C3Ge7Si6 in R3m, No. 160, As_Ge defect (site 1 of 7), 4.76% As-doped; BLYP; density of states within about 0.4 eV of the Fermi level: 0.169 states/eV per atom
GeRh4TiZn2 in P4/mmm, No. 123; r2SCAN meta-GGA; density of states within about 0.4 eV of the Fermi level: 0.319 states/eV per atom
MnPt in P4/mmm, No. 123, W_Mn defect, substituted fraction x = 1/16; HSE06 hybrid DFT (remark: not the ground state); density of states within about 0.4 eV of the Fermi level: 0.244 states/eV per atom; spin polarisation near the Fermi level: -15.31 %; net spin moment of the cell: 67.33 μB; largest spin moment on one atom: 4.361 μB
Sc4Si3 in I-43d, No. 220; r2SCAN meta-GGA; density of states within about 0.4 eV of the Fermi level: 0.460 states/eV per atom